DFT results

the study of a defect (r2SCAN, against HSE06's band edges) run on Mg₂Li₃SbTe₂ in P6₃mc, interstitial H finished: formation energy of interstitial H⁺ with the Fermi level at the valence band maximum = 0.84 eV, E_form (mid-gap Fermi level, growth conditions favoring the defect) = 1.77 eV
the study of a defect (r2SCAN+rVV10, against HSE06's band edges) run on RhAgRb₂Cl₆ in P3̄m1, interstitial H finished: formation energy of interstitial H⁺ with the Fermi level at the valence band maximum = 0.34 eV, E_form (mid-gap Fermi level, growth conditions favoring the defect) = 1.59 eV
the study of a defect (r2SCAN+rVV10, against HSE06's band edges) run on Cd₄SiSe₆ in Cc, interstitial H finished: formation energy of interstitial H⁺ with the Fermi level at the valence band maximum = 0.07 eV, E_form (mid-gap Fermi level, growth conditions favoring the defect) = 0.97 eV